Computed values

Compound & Symmetry & System & Method & Result \\
\hline
ZnIn₂SnN₄ & I-4, #82 & on the lattice of ZnGa2SnN4 & HISS & calculated Eg (direct) 2.204 eV \\
AgAuS & P21/m & -2% biaxial strain in the (100) plane & HSE06+D3(BJ) & calculated Eg (direct) 0.696 eV; ΔE vs. the undeformed cell 3.796 meV per atom; average in-plane normal stress (+ tensile, − compressive) -1.475 GPa \\